Simulation summary

| Compound | Symmetry | Case | Method | Remark | Magnetic moment [μB/atom] |
|---|---|---|---|---|---|
| V4Mo3Co | P4/mmm | - | SCAN+rVV10 | - | 0.17 |
| MnRh2S4 | Fd-3m | - | DD-r²SCANH | - | 0.00 |
| ZrVNi2Si4 | P4mm | - | PBEsol+SOC | - | 0.07 |
| Rb2NiPbO4 | P2/m | - | r2SCAN meta-GGA | - | 0.25 |
| TiMoReS6 | P3m1 | at the lattice parameters of TiMoReSe6 | DFT-LDA | doubtful | 0.00 |
| GdSiO | C2/m | - | r2SCAN meta-GGA | - | 0.00 |
| C12H24MnN6O2S4 | P21/c | - | Hartree-Fock | - | 0.10 |
| Co3Zn2B2 | Cmmm | FM ordering | optB88-vdW | - | 0.14 |
| MnCuZn6 | Fm-3m | - | r2SCAN meta-GGA | not the ground state | 0.38 |
| Ni5FeCo4 | P4/mmm | - | rVV10 | - | 1.26 |
| Cr3Zn3O8 | R-3m | spins 120° order | DFT-LDA | - | 0.00 |
| AgMn2GaTe4 | I-42m | at the lattice parameters of AgCd2GaTe4 | HSE06 hybrid DFT | - | 1.25 |
| Co3P2O8 | P-1 | - | DFT-LDA | - | 0.69 |
| Co3Ga | Immm | - | GGA-PBEsol | - | 1.09 |
| EuMg2Au2 | I4/mmm | - | PBEsol+U+SOC | - | 1.44 |
| Fe7GaAl4 | P-3m1 | - | HLE17 | - | 1.39 |